Formula & Symmetry & Functional & Result \\
\hline
Hf6InN & R-3, no. 148 & r2SCAN & lightness (L*) 76; redness (a*) 1; CIE 1976 b* coordinate 4; CIELAB chroma C* 4 \\
Tl2HBr3 & C2/c & HSE06 & calculated E_g 3.31 eV \\
FeV2Te4 & C2/m, no. 12 & r2SCAN & D(E_F) 0.32 per eV per atom \\
NiFe2Se4 & C2/m, no. 12 & r2SCAN & D(E_F) 0.34 per eV per atom \\